Simulation summary

Cs2Al2As2O7 (Imm2, No. 44)
functional: r²SCAN
enthalpy of formation: -2.4 eV per atom

SrIn2 (P6_3/mmc, No. 194)
functional: RPBE+D3
remark: doubtful: it includes the strain energy of another functional's geometry
enthalpy of formation: -0.5 eV per atom

FeSi-type RuSi (P213)
functional: SevenNet-0 (machine-learned potential)
enthalpy of formation: -0.7 eV per atom
experiment: RuSi (phase not stated): formation enthalpy = -67 kJ/mol, or -0.347 eV/atom (298 K)

ZrVCo2Si2 (Pmn21)
functional: LDA
remark: doubtful: it includes the strain energy of another functional's geometry
enthalpy of formation: -0.7 eV per atom